First-principles data

| formula | space group | method | remark | result | measured |
|---|---|---|---|---|---|
| tetragonal Cs₂NiI₂Br₄ | I4/mmm | r2SCAN+rVV10 | - | formation energy -1.1 eV per atom | - |
| Cs3SbS3 | P213 | r2SCAN+rVV10 | - | volume 38 Å³ per atom | - |
| YbAuAs | P63/mmc | r²SCAN | - | density 11.36 g/cm³; energy above competing phases -30 meV/atom; cohesive energy 3.75 eV/atom; states at Fermi level 0.14 per eV per atom | - |
| monoclinic Eu₂Ta₂O₇Cl₂ | C2/m | r²SCAN | the magnetic order is undecided | net magnetic moment 0.9 μB per atom | - |
| tetragonal YHg₂ | I4/mmm | r²SCAN | - | bulk modulus 65 GPa | - |
| hexagonal Hg₃AsSe₄I | P6₃mc | r2SCAN+D4 | - | density 7.03 g/cm³; energy above competing phases -8 meV/atom | - |
| tetragonal BeSi₄As₂ | I4₁/amd | r²SCAN | - | density 3.30 g/cm³; energy above competing phases 14 meV/atom; cohesive energy 4.19 eV/atom | - |
| Se | P-3m1 | r2SCAN+D3 | - | density 5.50 g/cm³; energy above competing phases 202 meV/atom | Se (hexagonal chains, P3121): density 4.81 g/cm³ (298 K) |
| cubic Li₄CuF₇ | F4̄3m | a test of r2SCAN's magnetic order (no splitting calculated) | - | mean altermagnetic splitting in HSE06 0.000 eV | - |
| rhombohedral Sb₄Te₃Se₃ | R3m | r2SCAN+rVV10 | - | bulk modulus 33 GPa | - |
| trigonal RbTl₄Br₅ | P3m1 | r²SCAN | - | volume 41 Å³ per atom | - |
| cubic Na₂MnCl₄ | Fd3̄m | GGA-PBE | - | largest atomic moment 4.22 μB; magnetisation 0.00 T; lead of parallel spins over the best other order -1 meV per magnetic atom | - |